Calculated properties

Crystal, Symmetry, Case, Theory, Remark, Result
"WO2Cl2 + SiH3N(CH3)2 → WO2(N(CH3)2)Cl + SiH3Cl (ligand exchange, gas phase)", -, -, ωB97X-D3(BJ), -, entropy of reaction at 298 K and 1 bar -10.7 J/(mol K); ΔZPE of reaction 0.2 kJ/mol
the aqueous equilibrium [Si(C3H2O4)(C3H3O4)(OH)(H2O)2] ⇌ [Si(C3H2O4)2(OH)(H2O)]⁻ + H2O + H⁺, -, "ligand, in any protonation state: malonate", r2SCAN-D4/SMD//B3LYP-D4 with no outer waters and a literature proton hydration energy, the same calculation in ωB97M-V/SMD missed its lab check; the method's mean absolute error on like measurements is 4.0 log units, pKa value at 25 °C -5.9
amorphous SiO2 surface model (OH coverage = 4.1 nm⁻²), -, "band of the rock of CH2 bonded to C and Si (mixed with the rock of CH2 bonded to two C; the lower in wavenumber of 2 such; one mode per cell) at the reacting site after the step O-H* + Si(nPr)(OMe)3 → O-Si(nPr)(OMe)2* + MeOH, 1.5 nm² cell", rev-vdW-DF2, "such values missed their lab check in r2SCAN+rVV10; one small patch, and a learned potential made the glass; the product may have lower forms; less sure, as it couples to atoms that were held", band position (harmonic approximation) 662 cm^-1
wurtzite ZnO, P63mc, "Co on Zn's site, charge +1, spin 2, about Cs symmetry, nucleus: Zn with 4 O at 1.96 to 2.03 Å, 3.23 Å from the atom with the most spin, mean of 2 alike", r2SCAN on HSE06 geometries, the isotropic part lacks core polarization, a_iso(⁶⁷Zn) -0.48 MHz; axial hyperfine parameter b(⁶⁷Zn) (where A∥ = a + 2b) 0.26 MHz
the reaction CH2C* → CHC* + H* on Al-terminated Al3Ti(110), -, -, RPBE//rev-vdW-DF2, not checked against measurements, ΔrE for separately adsorbed species 0.69 eV
acid hydrolysis of the P–F bond in [PH(O)2–F]⁻ by H3O⁺ in aqueous solution, -, "3 further explicit waters, etchant at 1 mol/L, associative path", PBE0-D3(BJ)/SMD//B3LYP-D4, "this method missed its lab check; the change with temperature is unreliable; probably too high, as the hydronium must stay beside the bond", common logarithm of the transition-state theory (TST) rate per bond per second in 1 molar etchant at 80 °C -1.2; common logarithm of the transition-state theory (TST) rate per bond per second in 1 molar etchant at 160 °C -0.4
parallel MoS2 bilayer whose stacking order changes from AbA BcB to AbA CaC as one layer slides over the other, -, "at -1% biaxial strain, sites lettered from the bottom, anions in capitals", DFT-LDA, not checked against measurements, 2D stiffness coefficient C11 of a single layer 157.6 N/m; 2D stiffness coefficient C12 of a single layer 35.3 N/m
gaseous SiH(NH2)3, -, name: triaminosilane, ωB97M-V//ωB97X-D3(BJ), -, cation relaxation energy (E_relaxed − E_neutral geometry) -0.57 eV
"initially bare NiAl(110), after adsorbing 8.7 Br per nm²", -, 0.92 nm² cell, r2SCAN+rVV10, -, "mean QTAIM (Bader) atomic charge in the starting surface, surface Al subsequently bonded to 2 added Br 1.51 e; post-modification mean Bader charge of surface Al bound to 2 added Br 1.97 e; avg. Al-Ni back bond length, surface before modification, intact bonds, surface Al with 2 added Br 2.508 Å; average length of the unbroken Al–Ni back bonds after surface modification, for surface Al atoms with 2 added Br attached 2.496 Å"
amorphous gallium-zinc oxide (1:1 Ga:Zn), -, "O atom (bonded to 3 Ga at 1.83 to 2.00 Å), defect-free, quenched sample 1", r2SCAN with semicore states, such values missed their lab check; a learned potential made the glass, C_Q (e²qQ/h) of ¹⁷O 5.76 MHz
a-InGaZnO (In:Ga:Zn = 2:1:1), -, "O atom (bonded to 1 In, 1 Ga and 1 Zn; to 2 In, 1 Ga and 1 Zn without the defect; 2.76 Å from the defect) at interstitial H (charge -1; as H on metal; nearest metals In at 1.8 Å, Zn at 2.0 Å, In at 2.8 Å, In at 2.9 Å and Ga at 2.9 Å)", HSE06 on r2SCAN geometries, such values missed their lab check; a learned potential made the glass; usually not the lowest form at this charge, C_Q (e²qQ/h) of ¹⁷O -4.36 MHz
silicon, -, "C at a substitutional site neighboring a lattice vacancy, charge -1, spin 1/2, about Cs symmetry, nucleus: Si with 3 Si at 2.33 to 2.34 Å, with the most spin", DD-PBE0 on HSE06 geometries, -, atomic spin population (Voronoi partitioning) 0.492 electrons
"Cl2/H(1 ML, fcc)/Ru(0001)", -, "coverage 0.99 per nm², reacted: split into 2 × Cl (on Ru), 1 Cl-Cl bond opened", r2SCAN+rVV10, not checked against measurements; other products may be lower, "ΔE_ads, reactive, from the gas phase (exothermic < 0) -2.21 eV"
gaseous Ru(acac)3, -, name: tris(acetylacetonato)ruthenium, binary-encounter-Bethe (BEB) theory on Hartree-Fock orbitals with an ωB97M-V threshold, not checked against measurements; Hartree-Fock's electronic state may differ from DFT's, electron-impact TICS at 50 eV 42.4 Å²; electron-impact TICS at 70 eV 46.2 Å²; electron-impact TICS at 100 eV 46.1 Å²; electron-impact TICS at 200 eV 38.0 Å²; electron-impact TICS at 500 eV 23.0 Å²; electron-impact TICS at 1000 eV 14.1 Å²
calcium palladium arsenide (CaPd2As2), I4/mmm, r2SCAN structure, r2SCAN + Boltzmann transport with a constant mean free path, "this method missed its lab check; the bands' parts of the mean Hall coefficient nearly cancel, so unequal scattering could change even its sign", ordinary Hall coefficient for B ∥ a and ωcτ ≪ 1 at 295 K (RH < 0 for electrons) -0.423 ×10⁻¹⁰ m³/C; ordinary weak-field Hall coefficient at 295 K with the field along the c axis (negative for electron-like carriers) -0.395 ×10⁻¹⁰ m³/C; directionally averaged low-field Hall coefficient R0 at T = 295 K -0.414 ×10⁻¹⁰ m³/C
SiCl2 adsorbed on the Si-terminated CoSi2(111) surface precovered with 16.1 Si atoms/nm², -, 1.12 nm² cell, rev-vdW-DF2, -, shortest bond from adsorbate Si to surface Si 2.44 Å; Cl-Si bond length of the adsorbed species 2.08 Å